Interstitial K in monoclinic HfO2 (P21/c) was studied in HSE (remark: the carriers may be the host's own; a lower state may be missing; this method missed its lab check on levels), where its emission width at 300 K (hole capture at charge 0) equals 0.50 eV.